How well do first-principles methods describe YBeSiO4(OH) (P21/c)?

### Density
| source | value | notes |
|---|---|---|
| r2SCAN | 3.87 g/cm³ | calculated |
| measured | 3.88 g/cm³ | hingganite |